Calculations on the (010) facet of CdSnZnO₃ (#11) (6.6 Å thin film) with DFT (LDA) (remark: doubtful: it includes the strain energy of another functional's geometry) yield a surface energy of 0.94 J/m2.

With DFT-HSE06, we obtain for Fe₈Al (#139) a density of states within about 0.4 eV of the Fermi level of 0.378 states/eV per atom, a spin polarisation near the Fermi level of -46.42 % and a largest spin moment on one atom of 2.991 μB.

With SG4, we obtain for the (100) facet of TiTa (#129) (8.2 Å thin film) a surface energy of 2.22 J/m2.

With rVV10, we obtain for a 2D sheet of Sn₂InSbTe₅ (#36) (1 layer thick) a mean electron effective mass of 0.40 m_e.

Calculations on a neutral vacancy on the O sublattice (site 4 of 5) in La₃Ti₄O₁₂ (#38) (38-site supercell) with DFT-PBEsol yield a density of states within about 0.4 eV of the Fermi level of 0.332 states/eV per atom.

With r2SCAN+rVV10, we obtain for a 2D sheet of TlHCl₂ (#11) (2 ML) an electron affinity of 3.38 eV.

Calculations on Lu on the Sn site in 4H-tin disulfide (1 out of 8) with rev-vdW-DF2 yield a substitution energy of -3.04 eV.

Calculations on a neutral vacancy on the Ga sublattice (site 6 of 6) in Ga₆AlP₃As₄ (#44) (28-site supercell) with DFT-PBEsol yield a mean outward shift of the defect site's first shell of neighbours of -0.193 Å and a largest shift of a host atom of 0.266 Å.